Formula, Space group, System, Method, Remark, Result
CuGa₃AsPTe₂, I2₁2₁2₁, -, rVV10, doubtful: it includes the strain energy of another functional's geometry, energy of mixing from CuGa3As2Te2 and CuGa3P2Te2 in the P-4m2 structure -0.364 meV/atom
La3RhZn3Ge2, P-62m, -, vdW-DF2, -, density of states within about 0.4 eV of the Fermi level 0.453 states/eV per atom
KCrSeTe, R3m, "neutral Se vacancy, 28-atom cell", DFT (r2SCAN), -, mean outward shift of the defect site's first shell of neighbours 0.218 Å; largest shift of a host atom 0.222 Å
Ni₈InSn₂(001) surface, Immm, film thickness 16.4 Å, DFT (r2SCAN), -, density of states within about 0.2 eV of the Fermi level 0.888 states/eV per atom
Sn₃Te, P4/mmm, -, DFT (r2SCAN), -, lattice constant a 4.386 Å; lattice constant c 6.246 Å; density 6.684 g/cm³; mean distance to the nearest neighbour 3.102 Å; shortest distance between two atoms 3.102 Å
MgZn4Se5, I-4, "neutral Se vacancy (next to 4 Zn), 30-atom cell", DD-PBE0, -, theoretical widest gap near the Fermi level 2.594 eV; theoretical gap between filled and empty levels 2.594 eV
RaHfO₃, Pm3̄m, -, B3PW91, -, theoretical widest gap near the Fermi level 5.452 eV; theoretical gap between filled and empty levels 5.452 eV
Li₄IrO₅(110) surface, I4/m, film thickness 9.4 Å, DFT (r2SCAN), -, theoretical band gap 0.00 eV
Sr2AlBiO6, I4/m, -, hybrid DFT (HSE06), -, theoretical widest gap near the Fermi level 2.565 eV; theoretical gap between filled and empty levels 2.311 eV
SrCaTi₂N₄, P4mm, "substitutional phosphorus on the nitrogen site (site 3 of 3), substituted fraction x = 1/16", AM05, -, theoretical widest gap near the Fermi level 0.727 eV; theoretical gap between filled and empty levels 0.727 eV
Y5ScSiSe3S2, Cm, -, DFT (r2SCAN), -, energy of formation -1.96 eV/atom
KNa₂P(100) surface, Pmmn, film thickness 4.9 Å, DFT (PBEsol), -, surface energy 0.36 J/m2